Task: estimate the DD-RSH-CAM result for an interstitial Pt atom in cubic gallium(III) arsenide (remark: a lower state may be missing; this method missed its lab check on levels).
Answer: zero-phonon energy for electron capture at a centre of charge +1 1.41 eV

Task: estimate the DD-RSH-CAM result for an interstitial O atom in α-aluminium fluoride (remark: a lower state may be missing; this method missed its lab check on levels).
Answer: zero-phonon transition energy for hole capture by the q = -1 defect 9.53 eV, Franck–Condon relaxation energy on hole trapping by the -1 charge state 4.28 eV, mean phonon energy ħω for hole capture at q = -1 62 meV, Huang–Rhys factor (lower bound) for hole capture in the -1 charge state 68.6, classical barrier for nonradiative hole capture in charge state -1 1.61 eV and luminescence peak if a centre of charge -1 captures a hole radiatively 5.25 eV